Simulation summary

SiO2(101) (α-cristobalite, 4.9 single silanols/nm²), reaction O-AlMe2* + H2O2 → O-AlMe(OOH)* + CH4 (co-reactant's ligand exchange; following O-H* + AlMe3 → O-AlMe2* + CH4; the grafted Al is bonded to one O and one OH of the surface), 1.63 nm² cell by HSE06-D3(BJ)//r2SCAN+rVV10 with a ωB97M-V cluster correction (remark: r2SCAN+rVV10 missed its lab check on barriers) → activation energy from the adsorbed state 1.01 eV, barrier height measured from the separated reactants 0.25 eV, ΔE‡_rev (adsorbed products → TS) 1.33 eV
β-Si3N4(0001) with 6.0 NH2 and 6.0 NH per nm², reaction N-Zr(C5H5)(NMe2)2* + N2H4 → N-Zr(C5H5)(NMe2)(NHNH2)* + HNMe2 (co-reactant's ligand exchange; following N-H* + ZrCp(NMe2)3 → N-Zr(C5H5)(NMe2)2* + HNMe2; the grafted Zr is bonded to one NH of the surface), 1.50 nm² cell by HSE06-D3(BJ)//r2SCAN+rVV10 with a ωB97M-V cluster correction (remark: r2SCAN+rVV10 missed its lab check on barriers) → activation energy from the adsorbed state 0.94 eV, barrier height measured from the separated reactants 0.44 eV, ΔE‡_rev (adsorbed products → TS) 0.55 eV, overall barrier for reaction and desorption, taken as the largest uphill energy difference from any earlier to any later state 0.94 eV
H-terminated Ge(110) except at the reaction site, reaction I* + H* → HI(g) (recombinative desorption) at two bonded surface atoms (Ge-I and Ge-H), 1.36 nm² cell by r2SCAN+rVV10 (remark: this method missed its lab check on barriers) → activation energy 2.01 eV, ΔE‡_rev (adsorbed products) 0.01 eV, energetic span of the reaction path, desorption included (largest rise from any state to a later one) 2.40 eV
otherwise H-covered Si(001)-2×1, reaction SiH3* → SiH* + H2(g) (elimination from an adsorbed fragment; the group's H leaves with one of its own H atoms) at the two atoms of one dimer (Si-SiH3 and Si-H), 2.36 nm² cell by HSE06-D3(BJ)//r2SCAN+rVV10 (remark: not checked against measurements) → highest minimum-to-saddle barrier 2.16 eV, barrier of the reverse reaction, largest rise from a local minimum to a saddle point 0.16 eV